First-principles data

DFT (LDA) gives a sheet of Hf2ZrS6 (space group R-3) (2 layers thick) a calculated band gap of 0.92 eV.